Calculated properties

Compound; Symmetry; System; Method; Remark; Result
manganese(III) oxychloride (MnOCl); P2_1/m; -; r²SCAN+rVV10; -; mean atomic volume 16 Å3/atom
CdSc2O4; Fd-3m; -; DFT-LDA; -; "Eb (hydrogenic donor) 25.55 meV; effective donor Bohr radius aD 17.8 Å; static relative permittivity εr screening a point charge 15.7"
CFI-type SiO2 at 370 K and 1 bar; -; 10% SF6 in N2; our DFT code (PBE-D4); -; selectivity coefficient 537
ZrCo (B2) at Co richness 1; -; -; our DFT code (PBE, five facets); -; "average surface energy 1.60 J/m^2; area fraction of the dominant facets 72.2 %; mean surface stress ⟨f⟩ 3.20 N/m"
B2 C2 Mg1; R-3m; -; optB86b-vdW; -; D_calc 2.62 g cm⁻³
As1 Ba1 Ni1; Pnma; -; r2SCAN meta-GGA; -; "D_calc 6.13 g cm⁻³; signed distance to the hull of all other phases (positive above) 9 meV/atom; E_coh per atom 4.07 eV/atom; density of states at the Fermi energy 0.65 per eV per atom"
KAs4O6Cl; P6/mmm; -; optB86b-vdW; -; formation energy -1.4 eV/atom
Cu4 Th1 Y2; Immm; -; r2SCAN meta-GGA; -; magnetic moment 0.0 μB per atom
(331) Ba1 Ir2 Pa1 surface; Fm-3m; another cut; r2SCAN meta-GGA; perhaps lowered by a distortion; surface energy per unit area 0.3 J/m^2
(001) Ir2 W1 surface; Pnma; -; learned potential, on a structure that it relaxed and DFT didn't; -; "MLIP adsorption energy E_ads of N at the MLIP-relaxed geometry -0.43 eV; MLIP adsorption energy E_ads of O at the MLIP-relaxed geometry -1.10 eV; adsorption energy of N relative to that of O from a machine-learned potential (structures relaxed with the same potential) 0.67 eV"
Be2 La2 O7 Si1; P2_1; -; r2SCAN meta-GGA; -; mean atomic volume 12 Å3/atom
As in Al8Ga28N36; -; -; VASP (PBE+U); -; "trap energy measured from the top of the valence band 0.3470 eV; energy barrier for hole capture 0.00741 eV; log10 of the capture coefficient for holes -6.44 cm³/s"
Au2 Nb1; P6/mmm; -; r2SCAN meta-GGA; -; formation energy -0.2 eV/atom
La3Mg3Ni2Au; P-6; (11-21) surface, no spin; r2SCAN meta-GGA; -; surface energy per unit area 0.9 J/m^2
InP containing 1.1×10¹⁵ zinc atoms per cm³ and subjected to +0.51% strain; -; -; effective-mass theory with HSE06 parameters and dopant level, in ionisation statistics; -; temperature of free-carrier freeze-out 71.2 K
sodium hexafluorohafnate (Na2HfF6); P-1; -; r2SCAN meta-GGA; -; calculated band gap Eg 7.8 eV